Computed values

With DFT (r2SCAN), we obtain for GdHg2Tl (Fm-3m) a maximum magnetic moment on an individual atom of 7.12 μB, a saturation magnetization of 0.00 T, a spin polarization ratio at the Fermi energy (absolute value) of 0.0 % and an energy advantage of parallel spin alignment over the best alternative arrangement of -8.9 meV per magnetic atom. Calculations on YbPdAs (P6₃/mmc) with DFT-PBE yield a maximum magnetic moment on an individual atom of 0.21 μB, a saturation magnetization of 0.05 T, a spin polarization ratio at the Fermi energy (absolute value) of 52 % and an energy advantage of parallel spin alignment over the best alternative arrangement of 3 meV per magnetic atom. With DFT (r2SCAN), we obtain for Sr₂CrRuO₆ (Cmc2₁) a maximum magnetic moment on an individual atom of 2.03 μB and a saturation magnetization of 0.00 T. Calculations on Ge₂MoO₆ (P4₂/mnm) with r²SCAN+U yield a maximum magnetic moment on an individual atom of 1.11 μB, a saturation magnetization of 0.00 T and an energy advantage of parallel spin alignment over the best alternative arrangement of -8.4 meV per magnetic atom. With r²SCAN+U, we obtain for LiCuVF₇ (P1̄) a maximum magnetic moment on an individual atom of 0.76 μB, a saturation magnetization of 0.00 T and an energy advantage of parallel spin alignment over the best alternative arrangement of -16 meV per magnetic atom. Calculations on KGdTe₂ (R3̄m) with DFT (r2SCAN) yield a maximum magnetic moment on an individual atom of 7.03 μB, a saturation magnetization of 0.00 T and an energy advantage of parallel spin alignment over the best alternative arrangement of -1 meV per magnetic atom. Calculations on CdCr₂TiO₆ (R3) with r²SCAN+U yield a maximum magnetic moment on an individual atom of 2.44 μB, a saturation magnetization of 0.00 T and an energy advantage of parallel spin alignment over the best alternative arrangement of -8 meV per magnetic atom. With DFT (r2SCAN), we obtain for Li₅CoN₃ (C2/m) a maximum magnetic moment on an individual atom of 2.42 μB, a saturation magnetization of 0.00 T and an energy advantage of parallel spin alignment over the best alternative arrangement of -159 meV per magnetic atom. Calculations on Sr3La2Mn2O9 (I4mm) with r²SCAN+U (remark: the magnetic order is undecided) yield a maximum magnetic moment on an individual atom of 3.35 μB, a saturation magnetization of 0.41 T, a spin polarization ratio at the Fermi energy (absolute value) of 100 % and an energy advantage of parallel spin alignment over the best alternative arrangement of 4 meV per magnetic atom. Calculations on HfCoNi₂ (P6₃/mmc) with DFT (r2SCAN) (remark: the magnetic order is undecided) yield a maximum magnetic moment on an individual atom of 1.03 μB, a saturation magnetization of 0.19 T, a spin polarization ratio at the Fermi energy (absolute value) of 82 % and an energy advantage of parallel spin alignment over the best alternative arrangement of 4 meV per magnetic atom. With DFT (r2SCAN), we obtain for Gd4Sc2O9 (C2/m) a maximum magnetic moment on an individual atom of 6.85 μB, a saturation magnetization of 0.00 T and an energy advantage of parallel spin alignment over the best alternative arrangement of -3 meV per magnetic atom. Calculations on RaMn₃O₆ (Cmcm) with DFT (r2SCAN) yield a maximum magnetic moment on an individual atom of 3.18 μB, a saturation magnetization of 0.00 T and an energy advantage of parallel spin alignment over the best alternative arrangement of -64 meV per magnetic atom.